* Cd4Al2PNO4 (space group Cm, No. 8): DFT-PBEsol heat of formation -1.16 eV per atom
* PdAg2Sn4 (space group R-3m, No. 166), same cell size and shape as PdCu2Sn4: DFT-r2SCAN (remark: without LO-TO splitting) highest Γ-point phonon frequency 249 cm-1
* H2AlCl5 (space group P1, No. 1): DD-r2SCANH calculated Eg (direct) 9.191 eV
* Bi2STeSe (space group P2/m, No. 10): rVV10 atomic volume 30.9 Å^3/atom
* Ti2Ru (space group Cmcm, No. 63): OFR2 average DOS within approximately ±0.2 eV of the Fermi level 0.767 states/eV per atom, structural energy difference relative to the P4/mmm form -25.82 meV atom⁻¹
* Ta2Mo (space group P-3m1): BEEF-vdW average DOS within approximately ±0.2 eV of the Fermi level 1.040 states/eV per atom, Hill shear modulus 54.95 GPa, Young's modulus E in the Hill approximation 151.9 GPa, C11 283.6 GPa, C12 173.4 GPa, C13 184.0 GPa
* KBiTi2O6 (space group P4mm, No. 99): DFT-HSE06 (remark: doubtful: it relaxed to a cell whose proportions differ from the given one's by over 8%) min. optical phonon freq. at Γ (imag. as negative) 103.2 cm-1
* K2PbSnBi2 (space group P3m1, No. 156): DFT-PBEsol min. optical phonon freq. at Γ (imag. as negative) 25.22 cm-1
* CdHg2ZnTe4 (space group R3m, No. 160): DFT-HSE06 calculated Eg (direct) 0.576 eV, directionally averaged hole effective mass (harmonic mean) 0.118 m₀
* WRu2Ni (space group P4/mmm, No. 123), uniaxially strained by -2% along [001]: r2SCAN+rVV10 calculated bandgap 0.00 eV
* LaScNiCu (space group Amm2), on the lattice of LaYNiCu: DFT-PBEsol calculated bandgap 0.00 eV
* gallium sesquitelluride (Ga2Te3) (space group Imm2, No. 44): DFT-PBEsol (remark: doubtful: the gap is so narrow that the bands may be crossed or inverted) calculated bandgap 0.12 eV [experimental value: Ga2Te3 (sphalerite type, F-43m): band gap = 1.1 eV]